Simulation summary

crystal	space group	case	expt.	method	remark	ionization energy [eV]
CdZnS2	-	film, in (11-20) orientation,, about 8 Å thick (on the ordered crystal's own axes)	-	PBEsol	-	6.1
CuPt-ordered GaAlAs2	-	(11-20) slab, 12.1 Å film	-	MS2	-	5.4
CdZnSe2	No. 160	(11-20) slab, 4.1 Å film	-	WC	-	5.8
In4GaP5	No. 160	(11-20) slab, 6.2 Å film	-	PBE+D3(BJ)	-	5.4
ScSb3Se2Te4	-	substitutional Ti on the Sb site (Ti_Sb) (site 2 of 3) in a sheet, 1 in 6	-	PBE	doubtful	4.2
InGaSe2	P3m1	sheet, 3 layers	-	PBE+D3(BJ)	doubtful	5.3
2H-aluminum monophosphide	-	(10-10) slab, 13.4 Å film	-	BLYP	-	5.5
cadmium metasilicate	No. 12	(100) slab, 13.5 Å film	-	PBE	-	7.0
CaGa2As2	R-3m	(11-20) surface, 4.0 Å film	-	MS2	-	4.2
Cs2PdI6	No. 139	(100) slab, 8.9 Å film	-	PBEsol	-	5.8
Hg2ZnTe3	Imm2	(010) surface, 13.3 Å film	-	LDA	-	5.0
W2MoS5Se	-	neutral missing W atom (v_W) (next to 5 S and 1 Se) in a sheet, 27-atom cell	-	r2SCAN	doubtful	5.8
lanthanum yttriate	No. 164	(11-20) slab, 3.8 Å film	-	PBE	-	4.1
galena (lead monosulfide)	-	(001) slab, 5.9 Å film	PbS (Fm-3m): ionisation energy 5 eV (photoemission threshold)	r2SCAN	-	4.7
germanium monophosphide	No. 12	two-dimensional crystal, 1 layer	-	HSE06@PBE	-	6.0
InGa2P3	I-4m2	(100) surface, 5.9 Å film	-	HSE06@PBE	-	5.6
RbCuBr3	No. 60	(010) slab, 6.1 Å film	-	r2SCAN	not the ground state	5.3
alpha-elemental bismuth	-	(11-20) slab, 6.9 Å film	-	r2SCAN	-	4.6
CdZn3O4	No. 156	(11-20) slab, 4.9 Å film	-	HSE06@PBE	-	7.3
HgZnTe2	No. 160	(11-20) slab, 6.7 Å film	-	r2SCAN	-	5.3
MgZnO2	No. 156	(11-20) slab, 4.9 Å film	-	HSE06	-	6.7
MgZn2O3	No. 44	(010) slab, 4.8 Å film	-	PBEsol	-	5.9
InAlO3	No. 12	(001) slab, 17.6 Å film	-	PBE+D3(BJ)	-	6.3
hafnium(IV) selenide	No. 194	two-dimensional crystal, 1 layer	-	LDA	-	6.5
2H-plumbous iodide	-	two-dimensional crystal, 2 layers	-	LDA	-	6.5
silicon(IV) oxide	-	film, in (100) orientation,, about 8 Å thick	-	PBE	-	8.0
Ga2AlPAs2	No. 119	(100) slab, 4.0 Å film	-	PBEsol	-	5.4
InGaAl2N4	No. 82	(100) slab, 9.1 Å film	-	PBE	-	4.7
AuAlSe2	No. 31	two-dimensional crystal, 2 layers	-	PBE+D3	-	4.9
ZnWO4	P2/c	(001) surface, 7.5 Å film	-	HSE06@PBE	-	8.8
GeSiO4	Pc	(010) surface, 21.2 Å film	-	HSE06@PBE	-	9.4
BiSbTe3	No. 12	two-dimensional crystal, 1 layer	-	r²SCAN+D3(BJ)	-	5.3